Relaxed structures from a DFT study of interstitial H in amorphous In-Ti oxide (In:Ti = 5:1)

They can include metastable forms and reference structures, such as a clean host or a free molecule. Learned potentials proposed many of the starting structures, and made any amorphous part.

A periodic cell (HIn50O95Ti10, charge +1), relaxed in r2SCAN:
156
Lattice="12.5482 0 0 0 12.5482 0 0 0 12.5482" pbc="T T T"
Ti 9.502 0.975 0.039
O 7.38 1.342 0.157
In 1.897 8.529 0.206
In 8.343 8.873 0.3
O 11.481 1.417 0.353
O 11.048 4.893 0.375
Ti 0.451 5.356 0.372
O 9.006 6.84 0.406
In 2.771 11.963 0.365
O 1.915 6.405 0.545
O 11.848 10.882 0.544
O 11.744 7.468 0.62
Ti 5.348 9.421 0.563
O 7.028 10.554 0.731
In 5.908 12.466 0.69
O 3.955 8.136 0.832
O 9.433 2.879 0.893
O 4.097 0.958 1.091
In 7.167 5.844 1.133
O 4.421 10.835 1.194
O 6.586 8.03 1.374
O 5.008 5.713 1.522
O 9.359 0.162 1.667
In 11.405 9.307 1.833
In 11.299 3.131 1.899
In 10.311 6.261 1.945
In 12.057 12.442 1.923
O 3.308 3.41 1.965
In 7.89 2.096 2.097
O 0.313 4.566 2.146
O 1.076 8.988 2.113
O 9.287 9.491 2.09
O 1.629 12.145 2.125
O 7.037 3.992 2.414
O 6.751 0.317 2.662
In 8.168 11.179 2.657
In 3.97 7.267 2.781
In 5.046 4.034 2.947
In 3.298 1.189 2.998
O 8.291 6.311 2.967
O 11.476 1.456 3.192
O 10.314 4.505 3.334
O 2.214 6.354 3.313
O 11.13 7.686 3.29
In 2.129 10.466 3.281
In 1.963 4.282 3.494
O 3.744 9.188 3.517
O 11.759 10.865 3.469
In 7.131 7.971 3.557
O 1.708 2.203 3.765
In 0.68 7.57 3.804
O 6.767 9.994 3.768
O 5.018 2.111 4.074
O 3.557 11.95 4.11
O 8.4 2.317 4.204
In 8.292 4.626 4.303
O 5.369 6.943 4.331
O 3.898 4.559 4.627
In 5.001 10.443 4.644
O 8.599 12.072 4.646
In 6.75 0.969 4.691
In 10.104 1.067 4.719
O 1.077 9.376 4.903
In 11.407 4.595 5.171
In 10.206 7.589 5.207
O 0.946 12.219 5.221
Ti 12.262 10.835 5.263
O 12.25 6.561 5.391
O 8.145 7.961 5.35
In 0.748 1.898 5.547
O 0.94 4.137 5.466
O 6.702 4.715 5.6
O 11.162 2.566 5.789
O 9.703 5.632 5.909
Ti 4.528 6.142 5.903
O 5.739 12.139 5.93
In 4.431 2.937 5.991
O 10.808 9.431 5.97
O 10.94 12.083 6.044
O 2.817 6.836 6.076
In 2.904 12.074 6.157
O 3.717 10.181 6.264
In 9.155 10.879 6.351
O 2.84 1.657 6.481
O 6.318 2.066 6.695
In 2.222 8.851 6.726
In 1.132 5.723 6.899
O 4.529 4.634 7.215
O 5.158 7.256 7.19
In 7.079 7.927 7.174
O 0.37 10.488 7.226
In 7.164 4.014 7.489
O 8.046 12.32 7.52
Ti 6.363 0.335 7.552
O 0.423 1.593 7.624
O 8.415 9.41 7.566
O 0.676 7.657 7.704
In 11.042 2.772 8.018
O 9.168 3.735 7.963
O 11.922 4.779 7.963
In 11.637 9.044 8.066
O 2.155 12.149 8.096
In 11.977 12.232 8.073
In 9.883 5.709 8.199
O 7.703 6.238 8.349
Ti 2.33 1.433 8.502
O 10.408 0.924 8.554
O 4.067 2.19 8.73
O 5.209 11.926 8.687
O 2.147 5.446 8.832
O 2.789 9.091 8.783
O 6.044 9.267 8.796
O 10.364 7.639 8.972
O 10.511 10.655 8.969
In 4.251 4.45 9.297
O 6.733 1.254 9.416
O 6.422 4.127 9.435
In 4.495 8.122 9.537
In 8.769 0.316 9.581
In 8.865 9.241 9.558
In 1.322 7.462 9.696
In 1.86 10.79 9.737
O 1.571 2.493 9.772
In 0.641 4.394 9.896
Ti 5.99 10.692 9.975
Ti 4.905 0.934 10.062
O 0.216 9.297 10.068
O 7.738 11.002 10.128
O 2.999 0.324 10.189
O 11.51 3.117 10.239
Ti 7.27 6.068 10.242
O 0.155 12.188 10.156
O 5.308 6.359 10.299
O 9.42 5.546 10.356
O 7.679 7.753 10.718
O 8.941 2.143 10.893
O 0.01 6.193 10.868
H 2.527 0.783 10.975
O 2.919 7.612 10.982
In 0.099 1.553 11.133
In 6.944 2.838 11.075
In 11.37 10.724 11.057
O 5.317 12.05 11.233
O 3.586 4.42 11.264
In 10.624 7.082 11.329
O 5.292 9.406 11.294
O 4.956 2.167 11.381
O 9.924 9.14 11.433
O 9.859 12.267 11.356
In 9.931 3.881 11.461
O 7.235 4.856 11.822
O 2.17 10.374 11.789
O 1.03 3.885 12.088
O 1.85 1.182 12.207
In 3.941 6.195 12.217
In 3.123 2.822 12.508

A periodic cell (HIn50O95Ti10, charge +1), relaxed in HSE06:
156
Lattice="12.5482 0 0 0 12.5482 0 0 0 12.5482" pbc="T T T"
Ti 9.501 0.974 0.046
O 7.387 1.348 0.158
In 1.925 8.55 0.23
O 11.486 1.401 0.344
In 8.358 8.878 0.333
O 11.048 4.887 0.379
Ti 0.442 5.349 0.369
O 8.981 6.841 0.413
In 2.771 11.97 0.382
O 11.824 10.867 0.55
O 1.883 6.424 0.55
O 11.691 7.462 0.641
Ti 5.363 9.428 0.576
O 7.029 10.548 0.736
In 5.918 12.471 0.675
O 3.964 8.138 0.834
O 9.445 2.861 0.898
O 4.103 0.942 1.111
In 7.144 5.853 1.123
O 4.434 10.835 1.173
O 6.59 8.039 1.378
O 4.993 5.713 1.5
O 9.345 0.145 1.639
In 11.407 9.299 1.847
In 11.293 3.123 1.903
In 10.293 6.267 1.945
In 12.055 12.425 1.919
O 3.319 3.405 1.959
In 7.885 2.101 2.087
O 0.326 4.525 2.121
O 1.073 8.981 2.121
O 9.301 9.516 2.092
O 1.619 12.119 2.122
O 7.022 3.986 2.402
O 6.758 0.32 2.654
In 8.153 11.174 2.668
In 3.943 7.276 2.776
In 5.042 4.049 2.944
In 3.321 1.191 3.016
O 8.27 6.303 2.958
O 11.461 1.439 3.168
O 10.321 4.516 3.334
O 2.199 6.354 3.321
O 11.131 7.675 3.3
In 2.11 10.463 3.301
In 1.961 4.276 3.487
O 3.734 9.199 3.518
O 11.78 10.856 3.484
In 7.098 7.948 3.579
O 1.743 2.204 3.798
In 0.676 7.575 3.825
O 6.74 9.975 3.766
O 5.027 2.114 4.078
O 3.535 11.956 4.129
O 8.409 2.305 4.182
In 8.296 4.624 4.285
O 5.353 6.878 4.266
O 3.894 4.537 4.616
In 4.986 10.46 4.647
O 8.609 12.068 4.637
In 6.757 0.977 4.676
In 10.113 1.063 4.709
O 1.077 9.378 4.923
In 11.403 4.601 5.174
In 10.211 7.593 5.209
O 0.918 12.224 5.232
O 8.159 7.96 5.339
Ti 12.25 10.834 5.279
O 12.254 6.563 5.4
O 0.928 4.149 5.462
In 0.76 1.916 5.564
O 6.738 4.673 5.598
O 11.172 2.564 5.775
O 9.719 5.641 5.908
Ti 4.515 6.128 5.885
O 5.786 12.135 5.916
In 4.434 2.932 5.99
O 10.8 9.432 5.979
O 10.928 12.079 6.038
O 2.817 6.832 6.098
In 2.844 12.066 6.168
O 3.691 10.198 6.255
In 9.149 10.889 6.349
O 2.854 1.648 6.506
O 6.313 2.06 6.697
In 2.249 8.834 6.744
In 1.122 5.731 6.907
O 5.225 7.267 7.035
O 4.506 4.64 7.2
In 7.119 7.914 7.173
O 0.346 10.509 7.228
Ti 6.378 0.333 7.531
In 7.192 4 7.485
O 8.055 12.343 7.517
O 0.425 1.583 7.62
O 8.379 9.445 7.569
O 0.689 7.671 7.717
In 11.051 2.766 8.009
O 9.189 3.738 7.957
O 11.922 4.77 7.971
In 11.647 9.049 8.072
O 2.151 12.152 8.121
In 11.97 12.237 8.083
In 9.89 5.705 8.208
O 7.714 6.227 8.339
Ti 2.344 1.43 8.518
O 10.408 0.928 8.557
O 5.243 11.945 8.681
O 4.065 2.193 8.755
O 2.124 5.45 8.842
O 2.787 9.092 8.809
O 5.995 9.271 8.811
O 10.356 7.644 8.937
O 10.519 10.64 8.985
In 4.263 4.468 9.287
O 6.742 1.266 9.412
O 6.424 4.13 9.414
In 8.875 9.238 9.547
In 8.765 0.34 9.584
In 1.307 7.462 9.71
In 4.479 8.176 9.652
O 1.562 2.481 9.758
In 1.841 10.787 9.75
In 0.638 4.39 9.898
Ti 6.009 10.704 9.96
Ti 4.932 0.943 10.057
O 0.215 9.301 10.075
O 7.743 10.999 10.095
O 3.026 0.33 10.189
O 11.53 3.101 10.245
Ti 7.25 6.07 10.223
O 0.144 12.181 10.168
O 5.292 6.366 10.253
O 9.433 5.541 10.366
O 7.672 7.731 10.669
O 8.934 2.166 10.901
O 12.54 6.196 10.87
H 2.561 0.788 10.966
O 2.897 7.606 11.009
In 0.116 1.54 11.139
In 6.949 2.861 11.071
In 11.347 10.725 11.064
O 5.349 12.059 11.214
O 3.615 4.408 11.263
In 10.604 7.074 11.346
O 5.313 9.431 11.315
O 9.842 12.282 11.349
O 4.982 2.155 11.385
In 9.964 3.873 11.449
O 9.903 9.125 11.429
O 7.2 4.883 11.806
O 2.175 10.385 11.801
O 1.046 3.919 12.073
O 1.876 1.193 12.202
In 3.895 6.172 12.235
In 3.155 2.813 12.509

A periodic cell (HIn50O95Ti10, charge -1), relaxed in r2SCAN:
156
Lattice="12.5482 0 0 0 12.5482 0 0 0 12.5482" pbc="T T T"
Ti 9.466 0.975 0.033
O 1.593 1.286 0.031
O 7.33 1.386 0.18
In 2.688 12.033 0.214
O 11.395 1.414 0.341
O 11.007 4.914 0.339
Ti 0.414 5.394 0.35
In 1.871 8.497 0.254
In 8.333 8.874 0.279
O 9.009 6.846 0.411
O 1.918 6.392 0.559
O 11.756 7.465 0.645
Ti 5.323 9.443 0.553
O 11.782 10.901 0.57
In 5.875 12.485 0.701
O 3.952 8.142 0.835
O 7.009 10.542 0.758
O 9.401 2.899 0.901
O 4.069 0.966 1.087
In 7.164 5.831 1.109
O 4.366 10.861 1.091
O 6.585 8.024 1.36
O 5.012 5.704 1.48
O 9.286 0.191 1.676
In 11.274 3.128 1.871
O 3.272 3.469 1.882
In 11.404 9.322 1.869
In 12.145 12.478 1.895
In 10.307 6.261 1.956
In 7.87 2.09 2.108
O 0.255 4.593 2.123
O 9.278 9.487 2.081
O 1.671 12.073 2.122
O 1.061 8.956 2.171
O 7.019 3.995 2.421
O 6.715 0.298 2.678
In 8.151 11.178 2.654
In 3.975 7.25 2.762
In 5.009 3.99 2.879
O 8.284 6.307 2.946
In 3.242 1.11 2.984
O 11.465 1.451 3.171
O 10.284 4.5 3.322
O 2.208 6.361 3.305
O 11.119 7.685 3.313
In 2.186 10.42 3.272
In 1.943 4.278 3.411
In 7.133 7.975 3.534
O 3.822 9.177 3.524
O 11.778 10.88 3.477
O 1.653 2.194 3.658
O 6.773 9.993 3.793
In 0.674 7.561 3.854
O 4.983 2.095 4.019
O 3.536 11.912 4.15
O 8.365 2.317 4.214
In 8.26 4.636 4.292
O 5.396 6.888 4.265
O 3.885 4.534 4.582
O 8.601 12.066 4.633
In 6.708 0.959 4.704
In 10.088 1.064 4.697
In 5.025 10.476 4.701
O 1.115 9.376 4.935
In 11.386 4.61 5.145
In 10.21 7.6 5.24
O 0.938 12.244 5.222
O 8.146 7.944 5.333
Ti 12.291 10.847 5.261
O 0.895 4.143 5.351
O 12.242 6.561 5.429
In 0.732 1.917 5.479
O 6.687 4.805 5.599
O 11.122 2.58 5.756
In 4.366 2.917 5.944
O 9.687 5.63 5.902
Ti 4.607 6.079 5.853
O 10.85 9.443 5.977
O 10.943 12.091 6.035
O 5.707 12.167 5.964
O 2.848 6.738 6.074
In 2.867 12.026 6.241
O 2.823 1.588 6.287
O 3.723 10.153 6.301
In 9.169 10.905 6.36
O 6.285 2.11 6.651
In 2.302 8.75 6.733
In 1.195 5.607 6.924
O 5.172 7.263 7.08
O 4.62 4.594 7.205
In 7.078 7.936 7.172
O 0.436 10.562 7.249
In 7.088 4.039 7.49
O 8.427 9.412 7.529
O 8.028 12.347 7.474
Ti 6.372 0.429 7.629
O 0.334 1.615 7.574
H 2.14 3.436 7.618
O 0.724 7.63 7.679
O 9.115 3.74 7.946
In 10.994 2.774 7.998
O 11.915 4.764 7.959
In 11.711 9.056 8.039
In 11.962 12.243 8.09
In 9.862 5.703 8.185
O 2.257 12.365 8.217
Ti 2.22 1.721 8.337
O 7.674 6.239 8.361
O 10.374 0.922 8.543
O 4.049 2.072 8.742
O 5.226 11.882 8.706
O 2.802 9.123 8.81
O 6.069 9.19 8.796
O 2.147 5.531 8.922
O 10.385 7.637 8.883
O 10.536 10.646 8.937
O 6.785 1.268 9.333
In 4.158 4.311 9.252
O 6.349 4.133 9.443
In 8.929 9.181 9.513
In 8.751 0.306 9.58
In 4.489 8.155 9.626
In 1.325 7.485 9.704
In 1.888 10.846 9.775
O 1.601 2.464 9.876
In 0.623 4.387 9.889
Ti 6.078 10.682 9.944
O 0.205 9.307 10.016
O 7.838 10.927 10.047
Ti 4.648 0.713 10.126
O 11.499 3.094 10.236
O 0.134 12.189 10.174
O 9.441 5.549 10.335
Ti 7.233 6.061 10.257
O 5.333 6.4 10.389
O 7.715 7.745 10.729
O 3.136 12.458 10.661
O 8.9 2.128 10.903
O 12.539 6.217 10.863
In 6.85 2.751 11.012
O 2.915 7.611 11.01
In 11.377 10.714 11.063
In 0.125 1.538 11.165
O 3.592 4.373 11.245
O 5.687 12.068 11.197
O 4.877 2.072 11.338
O 5.283 9.45 11.278
In 9.879 3.867 11.449
In 10.614 7.052 11.358
O 9.952 9.114 11.424
O 9.823 12.244 11.366
O 7.271 4.813 11.803
O 1.957 10.314 11.868
O 0.997 3.953 12.056
In 3.921 6.152 12.202
In 3.063 2.748 12.452

A periodic cell (HIn50O95Ti10, charge -1), relaxed in HSE06:
156
Lattice="12.5482 0 0 0 12.5482 0 0 0 12.5482" pbc="T T T"
Ti 9.466 0.98 0.035
O 7.332 1.399 0.178
In 2.702 12.032 0.216
O 11.405 1.4 0.338
O 11.006 4.917 0.343
In 1.905 8.504 0.276
In 8.346 8.873 0.289
Ti 0.411 5.389 0.354
O 8.996 6.846 0.44
O 1.904 6.399 0.56
Ti 5.343 9.448 0.575
O 11.774 10.886 0.571
O 11.727 7.444 0.694
In 5.889 12.492 0.69
O 3.964 8.148 0.842
O 7.017 10.535 0.763
O 9.415 2.884 0.905
O 4.076 0.951 1.102
In 7.147 5.838 1.109
O 4.391 10.861 1.087
O 6.594 8.031 1.372
O 5.004 5.699 1.452
O 9.271 0.179 1.642
In 11.272 3.119 1.871
O 3.275 3.476 1.866
In 11.406 9.316 1.88
In 12.141 12.457 1.892
In 10.293 6.261 1.981
In 7.867 2.095 2.097
O 0.267 4.553 2.102
O 9.295 9.513 2.062
O 1.668 12.064 2.112
O 1.061 8.952 2.176
O 7.005 3.989 2.415
O 6.726 0.302 2.668
In 8.139 11.169 2.653
In 3.949 7.255 2.757
In 5.002 3.995 2.865
In 3.247 1.1 2.99
O 8.264 6.298 2.954
O 11.454 1.436 3.149
O 10.293 4.504 3.324
O 2.188 6.365 3.317
O 11.113 7.684 3.335
In 2.169 10.42 3.283
In 1.943 4.277 3.406
O 3.807 9.181 3.534
O 11.795 10.872 3.483
In 7.102 7.951 3.566
O 1.689 2.202 3.689
O 6.75 9.975 3.789
In 0.667 7.576 3.871
O 4.984 2.09 4.011
O 8.369 2.309 4.197
O 5.379 6.825 4.204
O 3.513 11.913 4.163
In 8.257 4.635 4.292
O 3.882 4.513 4.563
O 8.611 12.064 4.612
In 6.712 0.967 4.688
In 10.093 1.063 4.684
In 5.012 10.494 4.699
O 1.115 9.384 4.951
In 11.383 4.612 5.15
O 0.908 12.256 5.219
In 10.207 7.604 5.256
O 8.152 7.946 5.343
Ti 12.274 10.853 5.27
O 0.89 4.151 5.363
O 12.243 6.56 5.434
In 0.742 1.932 5.493
O 6.703 4.779 5.609
O 11.128 2.578 5.747
Ti 4.61 6.055 5.837
In 4.358 2.9 5.922
O 9.693 5.631 5.89
O 5.753 12.163 5.948
O 10.837 9.455 5.969
O 10.927 12.094 6.025
O 2.862 6.728 6.095
In 2.797 12.012 6.245
O 2.826 1.572 6.308
O 3.707 10.174 6.295
In 9.154 10.92 6.342
O 6.268 2.106 6.652
In 2.353 8.728 6.742
In 1.169 5.638 6.919
O 5.236 7.274 6.936
O 4.597 4.582 7.184
In 7.106 7.945 7.195
O 0.402 10.598 7.231
In 7.075 4.034 7.503
O 8.372 9.483 7.537
O 8.04 12.384 7.461
Ti 6.387 0.428 7.612
O 0.335 1.617 7.574
H 2.214 3.406 7.662
O 0.748 7.66 7.678
O 9.106 3.753 7.947
In 10.983 2.777 7.99
O 11.899 4.756 7.957
In 11.729 9.073 8.025
In 11.949 12.252 8.102
In 9.85 5.704 8.188
O 2.241 12.351 8.229
Ti 2.21 1.702 8.347
O 7.657 6.246 8.383
O 10.374 0.932 8.548
O 10.354 7.661 8.743
O 5.276 11.882 8.71
O 4.038 2.023 8.767
O 2.812 9.121 8.829
O 6.031 9.175 8.822
O 2.095 5.522 8.909
O 10.556 10.638 8.955
In 4.097 4.217 9.209
O 6.796 1.281 9.321
O 6.293 4.145 9.434
In 8.965 9.178 9.495
In 8.744 0.332 9.584
In 1.314 7.489 9.707
In 4.477 8.201 9.738
In 1.886 10.843 9.791
O 1.584 2.464 9.858
In 0.596 4.394 9.891
Ti 6.113 10.678 9.938
O 0.216 9.318 10.004
O 7.856 10.921 10.022
Ti 4.675 0.688 10.135
O 11.501 3.088 10.242
O 0.129 12.19 10.182
O 9.484 5.569 10.341
Ti 7.213 6.094 10.273
O 5.368 6.465 10.482
O 7.753 7.751 10.717
O 3.182 12.417 10.662
O 8.889 2.155 10.909
O 12.524 6.239 10.868
In 6.844 2.77 10.995
O 2.893 7.593 11.024
In 11.368 10.72 11.065
In 0.131 1.536 11.168
O 3.597 4.359 11.215
O 5.73 12.066 11.187
O 4.892 2.051 11.339
O 5.315 9.479 11.309
In 9.889 3.873 11.442
In 10.604 7.033 11.425
O 9.968 9.091 11.416
O 9.817 12.267 11.358
O 7.285 4.832 11.791
O 1.97 10.309 11.882
O 0.995 3.982 12.04
In 3.904 6.123 12.2
In 3.091 2.742 12.447
O 1.631 1.29 12.538

A periodic cell (In50O95Ti10), relaxed in r2SCAN:
155
Lattice="12.5482 0 0 0 12.5482 0 0 0 12.5482" pbc="T T T"
O 1.616 1.306 0.033
Ti 9.478 0.971 0.051
O 7.35 1.367 0.193
In 1.877 8.5 0.247
In 2.715 12.059 0.192
O 11.409 1.417 0.346
In 8.337 8.873 0.312
O 11.022 4.908 0.362
Ti 0.424 5.381 0.37
O 9.007 6.843 0.423
Ti 5.318 9.437 0.547
O 1.918 6.397 0.554
O 11.757 7.464 0.644
O 11.804 10.903 0.569
In 5.898 12.468 0.726
O 3.953 8.128 0.829
O 7.01 10.534 0.776
O 9.408 2.895 0.914
O 4.097 0.969 1.062
In 7.167 5.831 1.124
O 4.367 10.856 1.085
O 6.581 8.022 1.384
O 5.009 5.707 1.505
O 9.308 0.189 1.697
In 11.281 3.13 1.889
O 3.277 3.43 1.918
In 11.411 9.329 1.868
In 12.15 12.487 1.893
In 10.309 6.263 1.967
In 7.876 2.089 2.123
O 0.284 4.574 2.14
O 9.291 9.496 2.102
O 1.682 12.105 2.104
O 1.065 8.97 2.159
O 7.026 3.994 2.431
O 6.726 0.298 2.701
In 8.164 11.18 2.677
In 3.977 7.257 2.776
In 3.245 1.15 2.94
In 5.017 4 2.892
O 8.283 6.306 2.966
O 11.489 1.457 3.192
O 10.302 4.503 3.345
O 2.208 6.363 3.313
O 11.124 7.694 3.313
In 2.179 10.451 3.257
In 1.954 4.282 3.46
O 3.814 9.203 3.485
O 11.806 10.906 3.484
In 7.122 7.972 3.553
O 1.695 2.204 3.735
In 0.68 7.578 3.839
O 6.795 9.999 3.833
O 4.99 2.102 4.039
O 3.561 11.95 4.109
O 8.374 2.315 4.228
In 8.265 4.634 4.31
O 5.364 6.947 4.334
O 3.899 4.57 4.59
In 6.713 0.953 4.729
In 10.092 1.064 4.702
In 5.019 10.469 4.674
O 8.595 12.072 4.665
O 1.106 9.392 4.921
In 11.396 4.598 5.176
In 10.201 7.602 5.234
O 8.135 7.921 5.347
Ti 12.312 10.864 5.268
O 1 12.241 5.273
O 0.928 4.14 5.445
O 12.244 6.566 5.413
In 0.718 1.896 5.507
O 6.68 4.755 5.619
O 11.146 2.564 5.783
In 4.431 2.951 5.936
O 9.698 5.633 5.918
Ti 4.529 6.13 5.896
O 10.849 9.443 5.977
O 10.959 12.091 6.04
O 5.594 12.227 5.987
O 2.816 6.84 6.073
In 3.008 12.127 6.188
O 3.717 10.188 6.274
In 9.174 10.891 6.373
O 2.794 1.731 6.451
O 6.311 2.111 6.681
In 2.235 8.863 6.75
In 1.139 5.717 6.899
O 4.476 4.605 7.213
O 5.158 7.225 7.189
In 7.075 7.917 7.179
O 0.418 10.532 7.265
In 7.152 4.022 7.495
O 8.461 9.372 7.539
O 7.992 12.31 7.479
O 0.397 1.6 7.611
Ti 6.359 0.427 7.661
O 0.697 7.659 7.709
In 11.018 2.767 8.023
O 9.154 3.736 7.967
O 11.913 4.765 7.959
In 11.666 9.058 8.064
In 11.944 12.228 8.096
In 9.878 5.705 8.206
O 2.29 12.227 8.195
Ti 2.269 1.489 8.418
O 7.698 6.227 8.364
O 10.357 0.914 8.516
O 4.036 2.063 8.746
O 5.212 11.883 8.729
O 2.127 5.412 8.828
O 2.801 9.112 8.808
O 6.085 9.205 8.788
O 10.386 7.632 8.949
O 10.517 10.656 8.957
In 4.226 4.365 9.293
O 6.777 1.253 9.367
O 6.386 4.112 9.431
In 8.895 9.182 9.541
In 8.755 0.297 9.593
In 4.503 8.117 9.557
In 1.318 7.47 9.708
O 1.599 2.466 9.81
In 1.882 10.8 9.804
In 0.618 4.382 9.901
O 0.201 9.302 10.048
Ti 6.055 10.67 9.958
O 7.813 10.938 10.075
Ti 4.683 0.739 10.159
O 11.505 3.081 10.24
O 0.147 12.19 10.163
Ti 7.252 6.047 10.261
O 5.317 6.354 10.336
O 9.434 5.537 10.359
O 3.082 0.019 10.586
O 7.692 7.729 10.739
O 8.916 2.125 10.911
O 12.545 6.21 10.859
In 6.881 2.759 11.038
O 2.922 7.591 10.978
In 11.366 10.719 11.072
In 0.151 1.543 11.169
O 5.617 12.045 11.232
O 4.902 2.117 11.345
O 3.569 4.397 11.253
O 5.28 9.416 11.271
In 10.617 7.062 11.358
O 9.933 9.121 11.44
O 9.829 12.245 11.375
In 9.903 3.859 11.466
O 7.245 4.818 11.814
O 2.021 10.323 11.868
O 0.996 3.944 12.054
In 3.932 6.17 12.21
In 3.08 2.769 12.46

A periodic cell (HIn50O95Ti10, charge +1), relaxed in r2SCAN:
156
Lattice="12.5482 0 0 0 12.5482 0 0 0 12.5482" pbc="T T T"
Ti 9.47 0.966 0.047
O 7.375 1.334 0.188
In 2.744 11.967 0.233
In 1.829 8.464 0.258
In 8.335 8.859 0.298
O 11.469 1.406 0.354
O 11.023 4.886 0.369
Ti 0.432 5.349 0.364
O 9.013 6.829 0.41
Ti 5.327 9.421 0.542
O 1.923 6.369 0.552
O 11.771 7.451 0.626
O 11.753 10.848 0.572
In 5.9 12.459 0.716
H 1.193 1.567 0.81
O 3.936 8.142 0.827
O 7.017 10.529 0.759
O 9.419 2.858 0.922
O 4.056 0.952 1.039
In 7.164 5.824 1.105
O 4.394 10.852 1.119
O 6.573 8.013 1.354
O 5.004 5.71 1.494
O 9.361 0.137 1.685
In 11.266 3.119 1.918
O 3.299 3.407 1.917
In 11.384 9.27 1.864
In 11.964 12.392 1.947
In 10.301 6.242 1.958
O 1.589 12.141 2.047
In 7.863 2.088 2.122
O 0.291 4.535 2.131
O 9.261 9.453 2.119
O 1.04 8.971 2.17
O 7.025 3.991 2.412
O 6.73 0.299 2.685
In 8.153 11.162 2.667
In 3.954 7.278 2.773
In 5.027 4.036 2.906
In 3.289 1.173 2.964
O 8.274 6.3 2.952
O 11.46 1.437 3.219
O 10.294 4.494 3.348
O 2.195 6.357 3.298
O 11.122 7.657 3.31
In 2.111 10.491 3.252
In 1.95 4.282 3.463
In 7.126 7.975 3.531
O 3.73 9.21 3.499
O 11.762 10.856 3.507
O 1.671 2.194 3.68
O 6.745 9.996 3.789
In 0.683 7.578 3.853
O 5 2.109 4.031
O 3.525 11.954 4.09
O 8.354 2.307 4.226
In 8.261 4.635 4.303
O 5.355 6.954 4.313
O 3.883 4.565 4.584
In 6.706 0.934 4.726
In 10.059 1.065 4.734
In 4.979 10.458 4.652
O 8.575 12.055 4.656
O 1.084 9.392 4.936
In 11.388 4.603 5.183
In 10.194 7.602 5.227
O 8.133 7.957 5.33
Ti 12.296 10.842 5.29
O 0.986 12.227 5.264
O 0.92 4.125 5.431
O 12.241 6.563 5.42
In 0.698 1.882 5.464
O 6.664 4.753 5.595
O 11.13 2.567 5.78
In 4.431 2.952 5.932
O 9.682 5.638 5.908
Ti 4.525 6.138 5.882
O 10.848 9.434 5.989
O 5.573 12.225 5.984
O 2.808 6.836 6.059
O 10.936 12.085 6.052
In 2.996 12.127 6.194
O 3.706 10.197 6.277
O 2.785 1.733 6.421
In 9.154 10.874 6.362
O 6.301 2.109 6.681
In 2.24 8.855 6.748
In 1.136 5.708 6.893
O 4.483 4.614 7.196
O 5.148 7.239 7.172
In 7.067 7.921 7.161
O 0.42 10.541 7.277
In 7.146 4.032 7.475
O 8.451 9.368 7.541
O 7.994 12.317 7.469
O 0.385 1.591 7.579
Ti 6.356 0.431 7.657
O 0.704 7.655 7.709
O 11.91 4.765 7.94
In 11.006 2.779 8.003
O 9.143 3.74 7.952
In 11.669 9.051 8.066
In 11.924 12.218 8.088
In 9.876 5.708 8.196
O 2.318 12.253 8.232
O 7.692 6.236 8.35
Ti 2.235 1.508 8.384
O 10.387 0.933 8.572
O 5.192 11.898 8.739
O 3.996 2.075 8.771
O 2.13 5.387 8.817
O 2.799 9.122 8.808
O 6.077 9.217 8.782
O 10.388 7.629 8.949
O 10.512 10.652 8.957
In 4.234 4.389 9.27
O 6.783 1.249 9.357
O 6.386 4.116 9.413
In 8.888 9.175 9.536
In 8.754 0.291 9.585
In 4.499 8.125 9.553
In 1.317 7.459 9.705
O 1.541 2.417 9.822
In 1.875 10.789 9.814
In 0.625 4.371 9.904
O 0.196 9.288 10.047
Ti 6.057 10.67 9.954
O 7.814 10.941 10.079
Ti 4.639 0.711 10.156
O 11.468 3.127 10.231
Ti 7.257 6.05 10.243
O 0.142 12.166 10.166
O 9.425 5.549 10.345
O 5.319 6.36 10.323
O 3.057 0.007 10.689
O 7.682 7.731 10.734
O 8.922 2.125 10.914
O 0.005 6.192 10.859
In 6.89 2.749 11.001
O 2.916 7.594 10.974
In 0.023 1.521 11.068
In 11.358 10.691 11.07
O 3.587 4.421 11.23
O 5.605 12.048 11.226
O 4.925 2.104 11.338
In 10.627 7.058 11.341
O 5.276 9.42 11.268
O 9.924 9.108 11.431
O 9.866 12.267 11.362
In 9.863 3.884 11.478
O 7.269 4.798 11.8
O 1.982 10.29 11.88
O 1.027 3.919 12.057
In 3.939 6.194 12.201
O 1.622 1.356 12.519
In 3.219 2.814 12.453
